Computed values

| compound | space group | theory | total magnetic moment per atom [μ_B/atom] |
|---|---|---|---|
| Cs4Te3Se2S | No. 1 | r2SCAN+rVV10 | 0.0 |
| YGeSbTe4 | No. 62 | r2SCAN meta-GGA | 0.0 |
| Mg15NiO16 | No. 123 | r2SCAN+U | 0.0 |
| CuFe2O4H | No. 166 | r2SCAN+rVV10 | 0.0 |
| Cs2S2O6 | No. 186 | r2SCAN+rVV10 | 0.0 |
| Be3As2 | No. 137 | r2SCAN meta-GGA | 0.0 |
| MgIn | No. 227 | r2SCAN meta-GGA | 0.0 |
| CuBe2GaS4 | No. 82 | HSE06 hybrid DFT | 0.0 |
| LiRhPdSb | P4/nmm | r2SCAN meta-GGA | 0.0 |
| Ag2PbO2 | No. 15 | HSE06 hybrid DFT | 0.0 |
| Mg2AsI6Br | No. 2 | HSE06 hybrid DFT | 0.0 |
| Na5RhTi2Se8 | No. 12 | r2SCAN+rVV10 | 0.0 |
| MgSn2S4 | No. 227 | r2SCAN+rVV10 | 0.0 |
| CaB2O4 | Pbcn | r2SCAN+rVV10 | 0.0 |
| Cu3Ta2O8 | P-1 | r2SCAN+U | 0.0 |
| W2RhIr | Pmm2 | r2SCAN meta-GGA | 0.0 |